Calculated properties

rev-vdW-DF2 run on Ir(C2H4)2Cp adsorbed on Ir(211) (remark: this method missed its lab check; an adsorbate's ring lies on the surface, and has nearly left its metal; some starts fell apart, so it may be short-lived) finished: formation energy (against Ir(C2H4)2Cp(g)) = -4.92 eV, energy of formation from Ir(s), CH₄(g) and H₂(g) = 5.87 eV
RPBE run on Ta_1 on clean RuAl(110) (remark: the same calculation in r2SCAN+rVV10 missed its lab check on barriers) finished: lowest hopping diffusion barrier = 1.574 eV
DD-r2SCAN run on elemental silicon, Ga_Si-Mnᵢ associate, net spin 5 μB at charge +1 and 4 μB at charge 0 (remark: such barriers missed their lab check, and real ones can be far lower) finished: nonradiative electron capture barrier in the Marcus approximation, charge state +1 before capture = 0.29 eV, E_b,p (classical, CC diagram, q = 0 before capture) = 1.43 eV, Marcus barrier for hole capture in charge state 0 = 1.65 eV
rev-vdW-DF2 with HSE06 band edges run on α-quartz GeO2 (space group P3121), vanadium (V, which isn't a vacancy) on Ge's site, with the pure elements as reservoirs (remark: not checked against measurements) finished: defect formation enthalpy with the Fermi energy at midgap = -3.01 eV, favoured charge state with the Fermi energy at the middle of the band gap = 1 e
PBEsol on rescaled r2SCAN geometries run on zirconium disilicide (space group #63), He hopping between interstitial positions (remark: not checked against measurements; reaching this path from the most stable site may cost more) finished: activation energy for migration in the (010) plane neglecting zero-point energy = 1.56 eV, ZPE-corrected (010) in-plane migration barrier (ZPE from r2SCAN) = 1.50 eV
r2SCAN on HSE06 geometries run on alpha-aluminum(III) oxide, Mg_Al-Zn_Al associate, charge -1, spin 1/2, about C1 symmetry, nucleus: O with 2 Al at 1.86 to 1.97 Å, 1 Mg at 1.98 Å and 1 Zn at 2.08 Å, with the most spin (remark: HSE06, which gave the structure, may spread the hole too far; in a test radical the isotropic part was over 25% off the all-electron value) finished: isotropic ¹⁷O HFCC = -60.1 MHz, anisotropic part b of the ¹⁷O hyperfine interaction (A∥ = a_iso + 2b) = -68.4 MHz
TASK run on P on Si's site with added H near the interface of SiO2 on Si(001) (model 3), 0.3 Å into the Si from interface 1 (remark: one site in one model; shallow levels aren't counted; the passivant doesn't stay bonded at the defect) finished: most stable charge state over the full Si bandgap = 0.00 e
PBEsol ΔSCF on r2SCAN+rVV10 geometries run on pristine Cu(111), surface Cu atom (bonded to H and 9 Cu, and to Si of the adsorbate; 0.1 Å above the adsorbate-free surface's top heavy atom; one of 2 alike) beside intact adsorbed SiH2Me2, coverage 1.14 per nm² (remark: its lab check passed, but had no case like this) finished: binding energy of the Cu 2p3/2 photoemission line (zero at the Fermi level, calibrated using one measured line) = 933.35 eV, binding energy offset of the copper 2p3/2 photoemission peak from the substrate's own peak = 0.53 eV
r2SCAN+rVV10 run on Ni_n cluster (n = 2) adsorbed on a 1T-phase PtSe₂ monolayer, lowest heaped or upright form finished: shortest Ni-Ni bond length in the cluster = 2.27 Å, d_min(Se_surf) = 2.19 Å, total Bader charge of the cluster = 0.51 e, cluster-projected net spin moment, Hirshfeld scheme = 1.2 μ_B, energy to detach the cluster from the support with its shape held frozen (positive if bound) = 2.67 eV
r2SCAN ΔSCF on r2SCAN+rVV10 geometries run on Ru(0001), with a full layer of H in fcc hollows, N atom (in C16H40N4Ta, which has no bond to the surface; bonded to C and Ta) of reacted Ta(NtBu)(NEt2)3 (turned into C16H40N4Ta (with H from the slab, with no bond to the surface)), coverage 0.63 per nm² (remark: not checked against measurements; other products may be lower; the hole is probably overscreened in this small cell; a charge-transfer final state, so the main line may lie higher) finished: core-level N 1s binding-energy shift (relative to N bonded to C and Ta in gaseous Ta(NtBu)(NEt2)3, after adding the adsorbate-free surface's work function) = 1.40 eV, final-state (screening) part of the N 1s shift (relative to N bonded to C and Ta in gaseous Ta(NtBu)(NEt2)3, after adding the adsorbate-free surface's work function) = -1.03 eV
HSE06 hybrid DFT run on 4H-carborundum, B_C-Mg_Si associate, in its lowest form at each charge (remark: the pair may not be bound; not checked against measurements) finished: E_f(strained) − E_f(unstrained) for q = -3 at E_F = E_VBM, hydrostatic ΔV/V_0 = -1.5% = 289 meV, E_f(strained) − E_f(unstrained) for q = -3 at E_F = E_VBM, hydrostatic ΔV/V_0 = +1.5% = -287 meV, formation energy at -2% (001) biaxial strain relative to the unstrained crystal, charge state -3, Fermi level at the valence band maximum = 560 meV, formation energy at +2% (001) biaxial strain relative to the unstrained crystal, charge state -3, Fermi level at the valence band maximum = -1110 meV, change in defect formation energy at -1% strain under uniaxial stress along [100] for charge state -3, most favorable orientation, Fermi level at the VBM = -45 meV, change in defect formation energy at +1% strain under uniaxial stress along [100] for charge state -3, most favorable orientation, Fermi level at the VBM = -274 meV
r2SCAN+rVV10 run on (Be, Zr)-codoped w-GaN with Be on 16.7% and Zr on 16.7% of cation sites, stress-free, one quasi-random Ga32Be8Zr8N48 cell, uniform polarization reversal through the layered hexagonal structure finished: transition-state cell volume normalized per cation site = 22.49 Å³, c/a ratio at the saddle point = 1.447, calculated VBM–CBM gap (at the transition state) = 1.49 eV
RPBE//rev-vdW-DF2 run on the reaction Mo((CH3)3CN)2(N(CH3)2)2* → Mo((CH3)3CN)(N(CH3)2)2* + (CH3)3CN* on Mo(110) precovered with 9.1 CO per nm², 1.75 nm² cell (remark: the barrier may be far too high, as the path may not begin at the reactant's lowest pose; the layer rearranges into a higher form than its reference, and a lower one may exist; only an estimate, as no saddle converged; it binds differently on the clean surface) finished: TS energy shift, covered minus clean surface, gas-referenced = 8.37 eV
HSE06 hybrid DFT run on ordered Hf₀.₅Zr₀.₅O₂ (space group #7), point defect Y_Hf, polar orthorhombic phase, Hf and Zr in alternate (001) planes, charge +1, spin 1, about C1 symmetry, nucleus: O with 2 Zr at 2.06 to 2.36 Å, 1 Hf at 2.17 Å and 1 O at 2.29 Å, 2.8 Å from the atom with the most spin (remark: a lower, rearranged state exists; the defect's images may have set the spin's place) finished: principal component of A(¹⁷O) with the smallest absolute value = 7.78 MHz, intermediate-magnitude principal value of the ¹⁷O hyperfine tensor = 8.70 MHz, oxygen-17 hyperfine interaction tensor eigenvalue farthest from zero = -89.2 MHz, core-polarization contribution to the ¹⁷O isotropic hyperfine coupling constant = 28.0 MHz
a mean-field microkinetic model on RPBE//rev-vdW-DF2 (worse than guessing on published processes) run on Mo(C₆H₆)₂/Si₃H₈ thermal ALD of MoSi₂ on Mo/Si-terminated tetragonal MoSi₂(110), doses: 10 Pa for 2 s then 100 Pa for 10 s, with 5 s purges (remark: this model missed its lab check; the model has no sink for the precursor's carbon, so any that stays limits growth; no growth of MoSi2; that may be false, as this functional puts deposition too far uphill) finished: net Mo loading per cycle at T = 100 °C = 0.00 atoms/nm², net Si loading per cycle at T = 100 °C = 0.00 atoms/nm², net Mo loading per cycle at T = 200 °C = 0.00 atoms/nm², net Si loading per cycle at T = 200 °C = 0.00 atoms/nm², net Mo loading per cycle at T = 300 °C = 0.00 atoms/nm², net Si loading per cycle at T = 300 °C = 0.00 atoms/nm²
PBEsol ΔSCF on HSE06 geometries run on Si(001)/SiO₂/Hf₀.₅Zr₀.₅O₂ stack, Si atom (bonded to 4 O at 1.60 to 1.70 Å; 2.3 Å from the defect's centre; 2.4 Å into the amorphous SiO2 from the Si/SiO2 interface at the channel's lower face) at interstitial H (charge +1; 2.8 Å into the amorphous SiO2 from the SiO2/Hf0.5Zr0.5O2 interface nearest the channel's lower face) in a stack (remark: atoms' shifts narrowly missed their lab check; one small model of the interface; the frozen core made Si's shifts 12% too large in test molecules) finished: Si 2p core-level shift relative to the same atom in the defect-free structure = 0.86 eV, Si 2p core-level shift in the initial-state approximation, with respect to the same atom in the absence of the defect = 0.81 eV, final-state contribution to the Si 2p core-level shift relative to the same atom without the defect = 0.05 eV